{"compound": "oxygen vacancy near the interface between amorphous Al2O3 and ZnO(11-20)", "system": "3.5 Å into the amorphous Al2O3 from interface 2, at a site bonded to 3 Al", "method": "TASK", "remark": "one site in one model; one charge is only metastable; not converged with the cell's size; the same calculation in HSE06 missed its lab check", "transition level above valence band of ZnO (+1/0) [eV]": 2.46}